First-principles data

| formula | system | method | mean bond length from Pb to the ligand's O [Å] | mean bond length from Pb to hydroxide [Å] | mean bond length from Pb to water [Å] | number of hydrogen bonds donated to the outer waters | number of hydrogen bonds accepted from the outer waters |
|---|---|---|---|---|---|---|---|
| aqueous-phase [Pb(HO2)(OH)(H2O)2] | seesaw, singlet, ligand bound by 1 O, protonated at O; ligand, in any protonation state: peroxide | B3LYP-D4/C-PCM with 12 explicit outer waters | 2.368 | 2.304 | 2.635 | 5 | 7 |